Simulation summary

According to r2SCAN-D4/SMD//B3LYP-D4, the wet-etch step in which H3PO4 in water breaks the Ti-O bond of the TiO2 cluster model Ti(OH)2F-OTi(OH)3 (3 added explicit waters, c(etchant) = 1 mol/L, via initial addition of the new group to the metal) (remark: this method missed its lab check; the vibrations don't confirm a saddle; includes the metal's uptake of water; the metal may hold too few waters; forms with a further bridge, which can be much lower, were left out) has a G_rel of the 3rd TS (Ti-O bond-breaking step, T = 25 °C, zero at isolated reactants) of -11.4 kJ/mol.
According to ωB97M-V/C-PCM//B3LYP-D4, the wet chemical oxidation of the Al-P bond in AlP (cluster model Al(OH)2(H2O)-PH2) by aqueous Br2 (3 more waters included explicitly, 1 mol dm⁻³ etchant, oxidation proceeds stepwise) (remark: this method missed its lab check; rough, as its top isn't a saddle; the metal has fewer neighbors than in many solids, so may react far more easily than its film; the metal may hold too few waters; ωB97M-V's barriers on metals are below measured ones) has a ΔG‡ at 25 °C (maximum rise in G from the reactants or any prior minimum) of 0.6 kJ/mol and a log₁₀(k_TST/s⁻¹) per bond (25 °C, [etchant] = 1 M) of 12.7.
According to HSE, a P-vacancy complex (V_Ge–P_Ge) in Ge-I (at the measured lattice, charge -2, spin 1/2, about Cs symmetry, nucleus: Ge with 4 Ge at 2.46 to 2.53 Å, 2.53 Å from the atom with the most spin, mean of 2 alike) (remark: probably depends on the cell's size; sensitive to the k-mesh; the isotropic part lacks core polarization) has a ⁷³Ge Fermi contact hyperfine interaction of -28.6 MHz and a ⁷³Ge dipolar hyperfine constant T (A∥ = a_iso + 2T) of -3.55 MHz.
According to PBEsol on rescaled r2SCAN geometries, one additional He atom incorporated in an amorphous Ti42Si8N50 matrix (one supercell, highest-energy transition state of the easiest percolating path, with Ti atoms at 1.88, 1.96 and 2.07 Å, ZPE not included) (remark: not checked against measurements; for H in metallic glasses such barriers are mostly above the measured ones; a learned potential made the glass) has a permeation activation energy per atom relative to He gas of 2.75 eV and an E_a,diff of 2.32 eV.
According to GGA-PBEsol, silicon atoms randomly occupying zirconium lattice sites in ZrSi2 (No. 63) (5.9 defects per 100 lattice sites, i.e. 18% of the Zr sublattice) (remark: many defects may have changed form on relaxing; not fully relaxed) has a DOS at E_F of 0.26 states/(eV atom).
At the HSE06 on r2SCAN geometries level, an O atom (bonded to 1 Ga and 3 Zn; 2.65 Å from the defect) at an O vacancy holding one H (charge +1; as H on metal; the missing O was bonded to 2 Ga and 1 Zn; nearest metals Ga at 1.9 Å, Ga at 2.0 Å, Zn at 2.6 Å, Zn at 3.0 Å and Zn at 3.4 Å) in amorphous Ga-Zn oxide (Ga:Zn = 1:5) (remark: such values missed their lab check; a learned potential made the glass) shows a NQCC C_Q for ¹⁷O of -1.55 MHz.
At the r²SCAN level, a free-standing 1.86 nm thick (110) film of CoSi (P213) (36 atomic layers, both faces Si-terminated and cut 0.58 Å above the next Co/Si layer) (remark: magnetic here, unlike the bulk, perhaps spuriously; functionals differ widely on its moments) shows a DOS at E_F of 0.232 states/(eV atom).
According to RPBE, Al substituting for Si at the (114)[1-10] symmetric tilt grain boundary in C11b WSi2 (one solute atom per 0.82 nm²) (remark: not checked against measurements) has a segregation energy at the most stable site, relative to a substitutional site in bulk WSi2 (negative = favorable segregation) of 0.07 eV.
According to HSE, a Pt substitutional on Ti (Pt_Ti) in tetragonal SrTiO3 (No. 140) (charge -1, spin 1/2, about C1 symmetry, nucleus: O with 1 Ti at 1.92 Å, 1 Pt at 2.00 Å and 4 Sr at 2.63 to 2.90 Å, 2.0 Å from the atom with the most spin) (remark: some of the distortion may be the host's own) has a ¹⁷O principal hyperfine coupling constant (smallest in magnitude) of -10.9 MHz, an oxygen-17 hyperfine interaction tensor eigenvalue with the middle absolute value of -11.0 MHz, a ¹⁷O A-tensor eigenvalue of largest magnitude of -17.6 MHz and a core contribution to the ¹⁷O Fermi contact term of 1.26 MHz.
At the GGA-PBEsol level, the band of the symmetric Al-O stretch of O bonded to three Al (mixed with the rock of CH3 bonded to Al; one mode per cell) at the reacting site after the step O-SiMe3* + AlMe3 → O-AlMe2* + SiMe4 (earlier: SiMe3(NMe2) binds at O-H and loses NMe2 as HNMe2) on hydroxylated α-Al2O3(0001) surface with 15.3 bridging OH groups per nm² (1.4 nm² surface cell) (remark: the product may have lower forms) shows an average interatomic distance in the bonds that stretch of 1.812 Å.
According to r2SCAN on HSE06 geometries, Cr on B's site in BN (F-43m) (charge -1, spin 2, about Cs symmetry, nucleus: N with 3 B at 1.49 to 1.51 Å and 1 Cr at 1.86 Å, 1.86 Å from the atom with the most spin, mean of 2 alike) (remark: in a test radical the isotropic part was over 25% off the all-electron value) has a ¹⁴N Fermi contact hyperfine constant of -1.26 MHz and a ¹⁴N dipolar HFCC A_dip (A∥ = A_iso + 2A_dip) of 0.70 MHz.
At the HSE06 (partly with r2SCAN force constants) + T-matrix level, the Al interstitial (Al_i) in cubic diamond (C) (q = +2, spin S = 1/2) (remark: not checked against measurements; leaves out scattering by the defect's spin or reorientation; from a small supercell, whose images affect the defect strongly) shows a ν_res, lowest resonant scattering frequency of phonons, sharp or broad, from phase shifts of 10 THz.
At the RPBE//r2SCAN+rVV10 level, the reaction B2H6(g) → BH3* + BH3* (dissociative adsorption; the two halves go to opposite ends of two neighbouring dimers) at whichever two nearby dimer atoms give the lowest path (bare Si and bare Si) on clean Si(001) 2×1 (2.36 nm² supercell) (remark: not checked against measurements) shows a ΔE_rxn from the separated reactants to the product of -0.72 eV.
According to r2SCAN+rVV10, one CO2 molecule in amorphous GeSe2 (at one cell's lowest site, centred 2.96 Å from the nearest atom of the undisturbed glass, closest contact O to Se 3.05 Å, at rest) (remark: a learned potential made the glass) has a net Bader charge on the molecule of -0.08 e, a length of the molecule's longest bond of 1.170 Å, a maximum atomic displacement of the glass of 0.24 Å and a deformation energy of the glass of 0.06 eV.
At the PBEsol on r2SCAN geometries level, an Co atom dissolved interstitially in amorphous TiSi2O6 (charge -1, Fermi level at the gap centre, ⟨lowest-energy site⟩ averaged over the simulation cells) (remark: not checked against measurements; a learned potential made the glass; charge or spin leaves the guest in some cells; an electronic state is unsure; this method may prefer other sites) shows an insertion energy relative to bulk Co of 4.00 eV and a solution energy relative to a free Co atom of -1.82 eV.
According to G0W0@ωB97X-D3(BJ)//ωB97X-D3(BJ), gaseous Ru(dmpd) (name: (2,4-dimethylpentadienyl)ruthenium) (remark: not checked against measurements) has a BE of occupied level 13 (levels counted from the highest, degeneracies grouped) of 12.7 eV, a BE of occupied level 14 (levels counted from the highest, degeneracies grouped) of 13.4 eV, a BE of occupied level 15 (levels counted from the highest, degeneracies grouped) of 14.0 eV, a BE of occupied level 16 (levels counted from the highest, degeneracies grouped) of 14.5 eV, a BE of occupied level 17 (levels counted from the highest, degeneracies grouped) of 15.1 eV and a BE of occupied level 18 (levels counted from the highest, degeneracies grouped) of 15.8 eV.